Formula; System; Functional; Remark; Mean tilt of the tails from the surface normal [degrees]
bare RuO2(110); ordered monolayer of the thiol C8H18S (R-SH → RS* + H*, R = octyl, H* on a surface anion), 5.1 molecules per nm², 2 per cell; rev-vdW-DF2; "this kind of calculation missed its lab check; r2SCAN+rVV10's magnetism here may be an artefact; such tilts were far too large; a packing that reacted further is lower, so the layer may not last; without spin, though the layer may be magnetic"; 3
clean Co(0001) single-crystal surface; ordered monolayer of the phosphonic acid C7H9O3P (R-PO(OH)2 → RPO3H* + ½ H2, R = benzyl), areal density 4.76 nm⁻², 2-molecule supercell; rev-vdW-DF2; "this kind of calculation missed its lab check; such tilts were far too large"; 19.5
bare tetragonal SrTiO3(001), SrO-ended; ordered monolayer of the phosphonic acid C18H39O3P (R-PO(OH)2 → RPO3H* + H*, R = octadecyl, H* on a surface anion), 2.2 molecules per nm², 2 per cell; rev-vdW-DF2; "this kind of calculation missed its lab check; such tilts were far too large; protons moved, so the layer isn't quite the equation's product; includes a rearrangement of the surface"; 67
clean TiN(100) surface; ordered monolayer of the carboxylic acid C8H8O2 (R-COOH → RCOO* + ½ H2, R = benzyl), areal density 4.48 nm⁻², 2-molecule supercell; rev-vdW-DF2; "this kind of calculation missed its lab check; such tilts were far too large"; 42